HISS predicts that V_O near the m-ZrO$_2$(001)/a-SiO$_2$ interface (layer: amorphous SiO$_2$, distance from interface 2: 6.2 Å, bonded atoms: 2 Si) (remark: one site in one model; a metastable level in HSE06; includes a wider rearrangement of the stack; not converged with the cell's size; the same calculation in HSE06 missed its lab check) has a defect level (+2/+1) measured from the valence band edge of monoclinic ZrO$_2$ of 3.89 eV.